Q: What does PET-OMAD-S (machine-learned potential) give for ordered Hf0.5Ti0.5Ag [P4mm, No. 99]?
A: The volume is 17.6 Å³/atom.